r2SCAN meta-GGA gives Hf₂O₈SiTi (Pm, No. 6) (remark: doubtful: it includes the strain energy of another functional's geometry) a formation energy referenced to the P21/m phases of HfTiO₄ and HfSiO₄ of 53.73 meV per atom.